formula; space group; system; theory; result
rhombohedral PtMgF6; R-3; -; r²SCAN; formation energy from the elements -2.42 eV per atom
monoclinic IrSi3As3; Cm; -; r2SCAN, of the electrons alone; "birefringence 0.282; optical refractive index 3.890"
rhombohedral PtNa2P; R3m; -; r²SCAN; average volume per atom 19.0 Å³ per atom
double perovskite YBa2SbO6; -; -; r²SCAN; average electron effective mass 0.44 m₀
trigonal SbTe2; P-3m1; -; GGA-PBEsol; formation energy from the elements -0.05 eV per atom
SrAlSi2; P-3m1; -; r²SCAN; magnetic moment per atom 0.00 μB/atom
cubic Be2Os; Fd-3m; -; GGA-PBEsol; average volume per atom 9.5 Å³ per atom
rhombohedral Be4Ni5Si3; R-3m; -; GGA-PBEsol; "ρ 5.48 g cm⁻³; DOS(E_F) 0.26 per eV per atom"
orthorhombic Au2Li3I5; C222_1; -; r2SCAN+rVV10; formation energy from the elements -0.80 eV per atom
monoclinic CaI2·2H2O; C2/m; -; rev-vdW-DF2; average volume per atom 19.9 Å³ per atom
tetragonal AuCsH2; I4/mcm; -; r2SCAN+rVV10; formation energy from the elements -0.32 eV per atom
Ca2Rh2Zn; C2/c; -; r²SCAN; average volume per atom 20.3 Å³ per atom
orthorhombic Tl2K; Imma; -; anisotropic Eliashberg theory in PBEsol; superconducting critical temperature T_c (anisotropic Migdal–Eliashberg) 2.9 K
monoclinic PbSnO4H4; C2; gap: HSE06, wavelength: 589, thickness: 500; r2SCAN+rVV10 with independent particles and HSE06's gap, at long wavelengths; "static refractive index in the independent-particle approximation 1.96; Δn(ω→0) in the IPA 0.068"
orthorhombic Bi2SiO5; Cmc2_1; -; at 0 K, r2SCAN; "max. clamped EO coefficient r_ij 10.61 pm/V; maximum clamped electro-optic figure of merit n³r 109.4 pm/V; largest clamped electro-optic figure of merit n³r/ε with ε along the field 2.60 pm/V"
cubic PbAuLa; F-43m; -; r²SCAN; average volume per atom 29.2 Å³ per atom